DFT results

the reaction CH3CH(CH3)OH* → CH3CH(CH2)OH* + H* on Mo(110) precovered with 2.3 (Cp) per nm², 1.75 nm² cell by harmonic transition-state theory on rev-vdW-DF2 (remark: this method missed its lab check on clean surfaces' barriers; may be too fast, as any rise to the separated fragments isn't counted) -> log10 of the forward rate constant in s⁻¹ at 200 °C 6.4, log10 of the forward rate constant in s⁻¹ at 300 °C 7.5, log10 of the forward rate constant in s⁻¹ at 400 °C 8.3
reaction AlH(acac)* → Al(acac)* + H* on Al/Ru-terminated RuAl(110), acac: acetylacetonate by harmonic transition-state theory on r2SCAN+rVV10//rev-vdW-DF2 (remark: the same calculation in rev-vdW-DF2 missed its lab check on barriers; the slab's lower magnetic state isn't used) -> log10 of the forward rate constant in s⁻¹ at 200 °C 11.1, log10 of the forward rate constant in s⁻¹ at 300 °C 11.5, log10 of the forward rate constant in s⁻¹ at 400 °C 11.9
SiHCl3* → SiHCl2* + Cl* over RuSi(110) in the CsCl structure type, Ru/Si-terminated, carrying 16.5 Ru/nm², 0.97 nm² cell by harmonic transition-state theory on optB88-vdW//rev-vdW-DF2 (remark: the same calculation in rev-vdW-DF2 missed its lab check on clean surfaces' barriers; the program warned about an electronic state; an adsorbed state may be short-lived; it may split as it lands; the saddle is mainly another motion than the bond's breaking; further bonds break past the saddle) -> log10 of the forward rate constant in s⁻¹ at 200 °C 11.5, log10 of the forward rate constant in s⁻¹ at 300 °C 11.6, log10 of the forward rate constant in s⁻¹ at 400 °C 11.8
reaction Co(iPr-dad)* → Co* + iPr-dad* on Co/Si-terminated CoSi2(110), iPr-dad: 1,4-diisopropyl-1,4-diazabutadiene by harmonic transition-state theory on RPBE//rev-vdW-DF2 (remark: no saddle was found on the path) -> log10 of the forward rate constant in s⁻¹ at 200 °C 10.8, log10 of the forward rate constant in s⁻¹ at 300 °C 11.3, log10 of the forward rate constant in s⁻¹ at 400 °C 11.7, log10 of the reverse rate constant in s⁻¹ at 300 °C, per site at unit coverages 9.8
reaction AlH2(N(CH3)2)* → AlH(N(CH3)2)* + H* on Al/Cu-terminated θ-CuAl2(101) by harmonic transition-state theory on optB88-vdW//rev-vdW-DF2 (remark: the same calculation in rev-vdW-DF2 missed its lab check on barriers) -> log10 of the forward rate constant in s⁻¹ at 200 °C 9.0, log10 of the forward rate constant in s⁻¹ at 300 °C 9.8, log10 of the forward rate constant in s⁻¹ at 400 °C 10.3, log10 of the reverse rate constant in s⁻¹ at 300 °C, per site at unit coverages 10.3, common logarithm of the reaction probability per molecule striking the surface from the gas at 300 °C 0.0
reaction Al(CH3CH(CH2)CH3)2* → Al(CH3CH(CH2)CH3)* + CH3CH(CH2)CH3* on Al-terminated Ni2Al3(10-11) by harmonic transition-state theory on optB88-vdW//rev-vdW-DF2 (remark: the same calculation in rev-vdW-DF2 missed its lab check on barriers; the saddle has no imaginary mode on a rigid slab) -> log10 of the forward rate constant in s⁻¹ at 200 °C 11.1, log10 of the forward rate constant in s⁻¹ at 300 °C 11.3, log10 of the forward rate constant in s⁻¹ at 400 °C 11.5, log10 of the reverse rate constant in s⁻¹ at 300 °C, per site at unit coverages 5.2
decomposition of surface-bound BHF2 to surface-bound BHF and fluorine adatom on Rh(100) by harmonic transition-state theory on rev-vdW-DF2 (remark: this method missed its lab check on barriers; the path may rise further; only an estimate, as no saddle converged; further bonds break past the saddle) -> log10 of the forward rate constant in s⁻¹ at 200 °C 7.4, log10 of the forward rate constant in s⁻¹ at 300 °C 8.3, log10 of the forward rate constant in s⁻¹ at 400 °C 8.9, common logarithm of the reaction probability per molecule striking the surface from the gas at 300 °C -5.5
surface reaction SiH3Cl* → SiH3* + Cl* on NiSi (111), Ni/Si-terminated, carrying 1.9 Cp per nm² beforehand, 1.54 nm² cell by harmonic transition-state theory on r2SCAN+rVV10//rev-vdW-DF2 (remark: the same calculation in rev-vdW-DF2 missed its lab check on clean surfaces' barriers; an adsorbed state may be short-lived) -> log10 of the forward rate constant in s⁻¹ at 200 °C 10.3, log10 of the forward rate constant in s⁻¹ at 300 °C 10.6, log10 of the forward rate constant in s⁻¹ at 400 °C 10.8
reaction Ir(CH2CHCHCH2)(Cp)* → Ir(CH2CHCHCH2)* + (Cp)* on Ir(211) precovered with 1.6 (Cp) per nm², 1.82 nm² cell by harmonic transition-state theory on optB88-vdW//rev-vdW-DF2 (remark: the same calculation in rev-vdW-DF2 missed its lab check on clean surfaces' barriers; the barrier may be too high, as the path starts above the reactants' lowest state; DFT didn't follow the whole path; may be too fast, as any rise to the separated fragments isn't counted) -> log10 of the forward rate constant in s⁻¹ at 200 °C -4.8, log10 of the forward rate constant in s⁻¹ at 300 °C -1.9, log10 of the forward rate constant in s⁻¹ at 400 °C 0.2, log10 of the reactive sticking coefficient at 300 °C, neglecting site blocking by the layer 0.0
reaction HI* → H* + I* on Ru(0001) precovered with 1.3 cod per nm², 1.59 nm² cell, cod: 1,5-cyclooctadiene by harmonic transition-state theory on r2SCAN+rVV10//rev-vdW-DF2 (remark: the same calculation in rev-vdW-DF2 missed its lab check on clean surfaces' barriers; the saddle is mainly another motion than the bond's breaking) -> log10 of the forward rate constant in s⁻¹ at 200 °C 10.9, log10 of the forward rate constant in s⁻¹ at 300 °C 11.3, log10 of the forward rate constant in s⁻¹ at 400 °C 11.6, log10 of the reverse rate constant in s⁻¹ at 300 °C, per site at unit coverages -10.6
the reaction PF* → F* + P* on Mo/Si-terminated tetragonal MoSi2(110) by harmonic transition-state theory on optB88-vdW//rev-vdW-DF2 (remark: the same calculation in rev-vdW-DF2 missed its lab check on barriers; the saddle is mainly another motion than the bond's breaking) -> log10 of the forward rate constant in s⁻¹ at 200 °C 10.8, log10 of the forward rate constant in s⁻¹ at 300 °C 11.1, log10 of the forward rate constant in s⁻¹ at 400 °C 11.3, log10 of the reverse rate constant in s⁻¹ at 300 °C, per site at unit coverages -1.1
reaction SiH3CH3* → SiH2CH3* + H* on Si-terminated PtSi(011) (axes b < a < c) precovered with 3.8 CH3 per nm², 1.58 nm² cell by harmonic transition-state theory on optB88-vdW//rev-vdW-DF2 (remark: the same calculation in rev-vdW-DF2 missed its lab check on clean surfaces' barriers) -> log10 of the forward rate constant in s⁻¹ at 200 °C 5.4, log10 of the forward rate constant in s⁻¹ at 300 °C 6.5, log10 of the forward rate constant in s⁻¹ at 400 °C 7.2, log10 of the reverse rate constant in s⁻¹ at 300 °C, per site at unit coverages -2.7, log10 of the reactive sticking coefficient at 300 °C, neglecting site blocking by the layer -4.9
SiH2I2* → SiH2I* + I* over Si-terminated Mo3Si(110) in the presence of 3.7 PF3 per nm², 1.35 nm² cell by harmonic transition-state theory on RPBE//rev-vdW-DF2 (remark: the layer rearranges into a higher form than its reference, and a lower one may exist; only an estimate, as no saddle converged; the reactant is unbound in this method, so this means little) -> log10 of the forward rate constant in s⁻¹ at 200 °C 11.6, log10 of the forward rate constant in s⁻¹ at 300 °C 11.8, log10 of the forward rate constant in s⁻¹ at 400 °C 11.8
reaction HCl* + O* → OH* + Cl* on Al/Cu-terminated η2-CuAl(001) (axes b < c < a) by harmonic transition-state theory on r2SCAN+rVV10//rev-vdW-DF2 (remark: the same calculation in rev-vdW-DF2 missed its lab check on barriers) -> common logarithm of the rate constant of the forward reaction in s⁻¹ per site, at 200 °C and unit coverages 11.9, common logarithm of the rate constant of the forward reaction in s⁻¹ per site, at 300 °C and unit coverages 12.1, common logarithm of the rate constant of the forward reaction in s⁻¹ per site, at 400 °C and unit coverages 12.2, log10 of the reverse rate constant in s⁻¹ at 300 °C, per site at unit coverages -2.1
conversion of Si3H8* and I* to SiH3SiH2SiH2* and HI* on the Si-terminated (210) facet of HfSi (unit cell with b < c < a) by harmonic transition-state theory on optB88-vdW//rev-vdW-DF2 (remark: the same calculation in rev-vdW-DF2 missed its lab check on barriers; an adsorbate has partly split) -> common logarithm of the rate constant of the forward reaction in s⁻¹ per site, at 200 °C and unit coverages 1.0, common logarithm of the rate constant of the forward reaction in s⁻¹ per site, at 300 °C and unit coverages 3.1, common logarithm of the rate constant of the forward reaction in s⁻¹ per site, at 400 °C and unit coverages 4.6, log10 of the reverse rate constant in s⁻¹ at 300 °C, per site at unit coverages 12.3
the reaction Al(CH3CH(CH2)CH3)2(Cp)* → Al(CH3CH(CH2)CH3)2* + (Cp)* on Al/Ir-terminated IrAl(110) by harmonic transition-state theory on optB88-vdW//rev-vdW-DF2 (remark: the same calculation in rev-vdW-DF2 missed its lab check on barriers; an adsorbate's ring lies on the surface, and has nearly left its metal) -> log10 of the forward rate constant in s⁻¹ at 200 °C 12.3, log10 of the forward rate constant in s⁻¹ at 300 °C 12.5, log10 of the forward rate constant in s⁻¹ at 400 °C 12.7